First-principles data

Compound, Space group, expt., Functional, Result
Ga2AlAs3, I-4m2, -, r2SCAN+rVV10, volumetric mass density 4.80 g/cm³; energy relative to competing phases 3 meV per atom; atomization energy per atom 3.66 eV/atom
MoIn6O12, No. 148, -, r²SCAN, volumetric mass density 6.94 g/cm³; energy relative to competing phases 32 meV per atom; atomization energy per atom 4.72 eV/atom
GaAl3N4, Pm, -, r²SCAN, volumetric mass density 4.03 g/cm³; energy relative to competing phases 4 meV per atom; atomization energy per atom 5.48 eV/atom
Heusler MnRh2Ge, -, -, r²SCAN, volumetric mass density 10.06 g/cm³; energy relative to competing phases -15 meV per atom; atomization energy per atom 5.07 eV/atom; DOS at EF 0.27 per eV per atom
Ni6Pr12Ge, No. 204, -, r²SCAN, volumetric mass density 6.90 g/cm³; energy relative to competing phases 28 meV per atom; DOS at EF 1.00 per eV per atom
Ta2Ti3C4, No. 164, -, r²SCAN, volumetric mass density 8.98 g/cm³; energy relative to competing phases 10 meV per atom; atomization energy per atom 7.62 eV/atom; DOS at EF 0.19 per eV per atom
Mo3Cs2O10, No. 15, -, r²SCAN, volumetric mass density 4.05 g/cm³; energy relative to competing phases -8 meV per atom; atomization energy per atom 5.33 eV/atom
tristrontium dinitride, No. 206, -, r²SCAN, volumetric mass density 4.20 g/cm³; energy relative to competing phases 20 meV per atom; atomization energy per atom 3.65 eV/atom
InBiS4, No. 10, -, vdW-DF3-opt2, volumetric mass density 5.09 g/cm³; energy relative to competing phases 144 meV per atom; DOS at EF 0.08 per eV per atom
SrBa2B18, No. 123, -, r²SCAN, volumetric mass density 4.04 g/cm³; energy relative to competing phases 2 meV per atom; atomization energy per atom 6.10 eV/atom
Ti2Pr2O5S2, No. 139, -, r2SCANh, volumetric mass density 4.98 g/cm³; energy relative to competing phases -13 meV per atom
CrCo3, P-6m2, -, r²SCAN, volumetric mass density 8.81 g/cm³; energy relative to competing phases 243 meV per atom; atomization energy per atom 4.17 eV/atom; DOS at EF 0.94 per eV per atom
GaAc4Si3, No. 25, -, r²SCAN, volumetric mass density 7.53 g/cm³; atomization energy per atom 4.51 eV/atom
ZnCa2Si, No. 11, -, r²SCAN, volumetric mass density 2.92 g/cm³; energy relative to competing phases 27 meV per atom; atomization energy per atom 3.03 eV/atom; DOS at EF 0.12 per eV per atom
RhTlTe2, No. 164, -, r2SCAN+rVV10, volumetric mass density 8.69 g/cm³; energy relative to competing phases 10 meV per atom; atomization energy per atom 3.70 eV/atom; DOS at EF 0.28 per eV per atom
Al3CuNd, No. 107, -, r²SCAN, volumetric mass density 5.08 g/cm³; energy relative to competing phases -26 meV per atom; DOS at EF 0.25 per eV per atom
defect chalcopyrite Al2HgTe4, -, "density = 5.816 g/cm³ (chalcopyrite type, tetragonal, X-ray density)", r2SCAN+rVV10, volumetric mass density 5.65 g/cm³; energy relative to competing phases -29 meV per atom; atomization energy per atom 3.06 eV/atom
In3BiS6, No. 62, -, r2SCAN+rVV10, volumetric mass density 5.45 g/cm³; energy relative to competing phases 72 meV per atom; atomization energy per atom 3.50 eV/atom
BeCd3S4, No. 121, -, r²SCAN, volumetric mass density 4.47 g/cm³; energy relative to competing phases 31 meV per atom; atomization energy per atom 3.23 eV/atom
Suzuki phase MnNa6Cl8, -, -, r²SCAN, volumetric mass density 2.27 g/cm³; energy relative to competing phases -4 meV per atom; atomization energy per atom 3.35 eV/atom
VBeS3, No. 36, -, r²SCAN, volumetric mass density 2.23 g/cm³; energy relative to competing phases 331 meV per atom; atomization energy per atom 4.25 eV/atom
Cd3Zn2TeSe4, Imm2, -, r2SCAN+rVV10, volumetric mass density 5.64 g/cm³; energy relative to competing phases 29 meV per atom; atomization energy per atom 2.76 eV/atom
Rh3Sm7, No. 186, -, r²SCAN, volumetric mass density 8.36 g/cm³
Ga2FeMn, No. 123, -, r2SCAN+rVV10, volumetric mass density 7.83 g/cm³; energy relative to competing phases -8 meV per atom; atomization energy per atom 3.82 eV/atom; DOS at EF 0.43 per eV per atom
Al2CoFe2B2, No. 65, -, r²SCAN, volumetric mass density 5.94 g/cm³; energy relative to competing phases 6 meV per atom; atomization energy per atom 5.18 eV/atom; DOS at EF 0.27 per eV per atom
Cu3SiS4, No. 121, -, r²SCAN, volumetric mass density 4.14 g/cm³; energy relative to competing phases -18 meV per atom; atomization energy per atom 4.06 eV/atom; DOS at EF 0.83 per eV per atom
betaII-trilithium vanadate, -, -, r2SCAN+rVV10, volumetric mass density 2.73 g/cm³; energy relative to competing phases -147 meV per atom; atomization energy per atom 5.22 eV/atom
YCr(BO3)2, R-3, -, r2SCAN+U, volumetric mass density 4.21 g/cm³; energy relative to competing phases 14 meV per atom
Zr2PbC, P63/mmc, "density = 9.2 g/cm³ (M2AX (211 MAX phase), theoretical density from lattice parameters)", r²SCAN, volumetric mass density 8.93 g/cm³; energy relative to competing phases -37 meV per atom; atomization energy per atom 6.25 eV/atom; DOS at EF 0.41 per eV per atom
Ca4Sb2O9, No. 165, -, r²SCAN, volumetric mass density 4.46 g/cm³; energy relative to competing phases 17 meV per atom; atomization energy per atom 5.17 eV/atom
Os2Ge3, Pbcn, "density = 12.82 g/cm³ (orthorhombic, Ru2Si3 type)", r²SCAN, volumetric mass density 12.90 g/cm³; energy relative to competing phases -4 meV per atom; atomization energy per atom 5.63 eV/atom
GaY3O6, No. 36, -, r²SCAN, volumetric mass density 5.42 g/cm³; energy relative to competing phases 1 meV per atom; atomization energy per atom 6.67 eV/atom